DFT results

We ran r2SCAN+D3(BJ) on the (11$\bar{2}$0) LaKS$_2$ surface [R$\bar{3}$m] (slab thickness = 12.7 Å) and found that its ionization energy is 4.6 eV. We ran HSE06 hybrid DFT on the Cu$_\text{Sn}$ (q = 0) defect in a sheet of SnCu$_2$Br$_6$ (supercell size: 36 atoms) and found that its ionization energy is 6.7 eV. When a (100) film of Rb2MgHF3 (about 10 Å thick ({100} on the underlying tetragonal axes)) is calculated with HSEsol, the ionization energy is 5.4 eV. We ran HSE06 hybrid DFT on the (11$\bar{2}$0) Bi$_2$ZnO$_6$ surface [P$\bar{3}$1m] (slab thickness = 10.9 Å) and found that its ionization energy is 8.9 eV. When the (11-20) surface of Pb4CdSTe4 [R-3m] (8.8 Å film) is calculated with HSE06 hybrid DFT, the ionization energy is 5.1 eV. We ran DFT (PBEsol) on the (010) Y$_2$MgF$_8$ surface [C2/m] (slab thickness = 10.5 Å) and found that its ionization energy is 8.3 eV. We ran HISS on a sheet of MoNCl$_3$ [P$\bar{1}$] (1-layer) and found that its ionization energy is 9.2 eV. We ran optPBE-vdW on the (11$\bar{2}$0) ordered Mg$_{0.5}$Hg$_{0.5}$I surface [R$\bar{3}$m] (slab thickness = 10.2 Å) and found that its ionization energy is 5.8 eV. We ran TASK on the (100) MgCaSi$_2$P$_4$ surface [I$\bar{4}$] (slab thickness = 6.3 Å) and found that its ionization energy is 5.7 eV. We ran r2SCAN meta-GGA on the (10$\bar{1}$0) YSeF surface [P6$_3$/mmc] (slab thickness = 7.0 Å) and found that its ionization energy is 6.9 eV. We ran HSE06 hybrid DFT on the (100) MgTe surface [P4$_2$/mnm] (slab thickness = 15.5 Å) and found that its ionization energy is 6.6 eV. When the (110) HgRbBr$_3$ surface [C2/m] (slab thickness = 8.3 Å) is calculated with WC, the ionization energy is 6.6 eV.